Calculated properties

Mo3Al in Pm-3n, Mn migration by the vacancy mechanism, on Mo's site, paired with a vacancy of Mo / optB86b-vdW on r2SCAN geometries (remark: the same calculation in r2SCAN missed its lab check; an upper bound) / activation energy of diffusion at a fixed vacancy concentration: 2.85 eV
a 5-atom W cluster on hydroxylated α-Al2O3(0001), with 15.3 bridging OH per nm², lowest form found, unreacted with the surface / rev-vdW-DF2 (remark: the same calculation in r2SCAN+rVV10 missed its lab check; the intact adatom is only metastable; rests on an intact structure that is metastable against reacting with the surface) / −E_form per atom of the adsorbed cluster, relative to isolated adatoms (positive = stable): 3.99 eV
rutile titanium dioxide, Pd_Ti defect, spin-polarized, total moment 1 μB at charge state -1 and 2 μB at charge state -2 / HISS + one-dimensional multiphonon theory with HSE06 coupling (remark: depends on the cell's size; the host also self-traps holes; from an extrapolated curve; other routes probably dominate; such values missed their lab check badly, and real capture can be far faster) / direct MPE hole capture cross section at 300 K (initial charge -2): 4.9e-23 cm²
Ga2O3 in the amorphous state, O atom (bonded to 3 Ga at 1.82 to 1.94 Å), pristine, quenched model 7 / r2SCAN with semicore states (remark: such values missed their lab check; a learned potential made the glass) / C_Q(¹⁷O): 5.30 MHz
Ge on Ga's site with added H near the interface of SiO2 on the polar faces of GaN, 3.2 Å inside GaN from interface 1, SiO2/GaN on the (0001) Ga face / HSE06 hybrid DFT (remark: one site in one model) / total spin magnetic moment (q = 0): 0.00 Bohr magnetons
reaction ScCl3* + Si* → ScCl2* + SiCl* on Sc/Si-terminated ScSi(010) (axes c < a < b) / harmonic transition-state theory on r2SCAN+rVV10//rev-vdW-DF2 (remark: the same calculation in rev-vdW-DF2 missed its lab check on barriers; close to its periodic image, so may depend on the cell's size) / log10 of the forward rate constant in site⁻¹ s⁻¹ at 200 °C and unit coverages: -17.2 / log10 of the forward rate constant in site⁻¹ s⁻¹ at 300 °C and unit coverages: -12.0 / log10 of the forward rate constant in site⁻¹ s⁻¹ at 400 °C and unit coverages: -8.2
clean GaAs(110), reaction CBr4(g) → CBr3* + Br* (dissociative adsorption; CBr3 goes to the As atom and Br to the Ga atom) at two top atoms that face each other across a trough (bare Ga and bare As), 1.35 nm² cell / r2SCAN+rVV10 (remark: not checked against measurements) / ΔE_ads before reaction (negative if bound): -0.65 eV / energy of reaction, from isolated reactants to product: -1.76 eV
Mo(CH2CHCH2)4 on Mo(110) with 11.4 preadsorbed O atoms per nm², 1.75 nm² of surface per periodic cell / rev-vdW-DF2 (remark: the layer has a lower arrangement that the search missed) / shortest interfacial C–Mo bond, adsorbate C to surface Mo: 2.55 Å / longest Mo-C bond length in the adsorbate: 2.46 Å / maximum C-C bond length within the adsorbate: 1.44 Å
the reaction RuCl2(CO)3* → RuCl(CO)3* + Cl* on Ru/Si-terminated CsCl-type RuSi(110) precovered with 5.1 Cl per nm², 0.97 nm² cell / rev-vdW-DF2 (remark: the surface itself rearranges; the layer rearranges into a higher form than its reference, and a lower one may exist) / r(Ru···Cl) of the scissile bond in the transition structure: 3.15 Å / TS imaginary mode frequency with a frozen slab (absolute value): 86 cm^-1 / transition-state net Bader charge of the adsorbate: -0.62 e / E_ZPE(TS) − E_ZPE(IS): -0.02 eV
α-cristobalite SiO2(101) with 4.9 single silanols per nm², reaction O-Co(iPr-amd)* + H2O → O-Co(OH)* + HiPr-amd (co-reactant's ligand exchange; following O-H* + Co(iPr-amd)2 → O-Co(iPr-amd)* + HiPr-amd; the grafted Co is bonded to one O and one OH of the surface; iPr-amd = N,N'-diisopropylacetamidinato), 1.63 nm² cell / ωB97M-V//r2SCAN+rVV10 (remark: not checked against measurements; the reference surface isn't in its lowest form; the reference surface relaxed to a lower form) / ΔE_ads before reaction (negative if bound): -0.75 eV / reaction energy from separated reactants to separated products: 1.07 eV / best-site reaction energy including product desorption, from separated reactants to separated products (best of the sites found): 0.63 eV / E_rxn with the gaseous product still adsorbed, relative to the separated reactants: -0.88 eV / E_des (product): 1.96 eV
gas-phase formation of W(NH2)2Cl4 and HCl from W(NH2)Cl5 and NH3 by protonolysis / transition-state theory with Eckart tunneling on ωB97M-V//ωB97X-D3(BJ) (remark: this method missed its lab check on rates) / log10 of the ratio of reaction rate to collision rate at 100 °C in the high-pressure limit: -9.7 / log10 of the ratio of reaction rate to collision rate at 200 °C in the high-pressure limit: -8.7 / log10 of the ratio of reaction rate to collision rate at 300 °C in the high-pressure limit: -8.1 / log10 of the ratio of reaction rate to collision rate at 400 °C in the high-pressure limit: -7.6
a bilayer of SnSSe (Se-Sn-S from the bottom) on ZrS2 in AbC BcA stacking, sites lettered from the bottom, anions in capitals, strained to a common lattice / r2SCAN+rVV10 (remark: not checked against measurements) / VBM at Γ relative to the vacuum level above: -6.582 eV / layer-projected weight of the valence band maximum (VBM) on layer 1 from the bottom: 0.00 % / layer-projected weight of the valence band maximum (VBM) on layer 2 from the bottom: 100 % / CB edge position (M point) vs. top vacuum level: -5.629 eV / CBM weight on layer 1 from the bottom: 84 % / CBM weight on layer 2 from the bottom: 16 %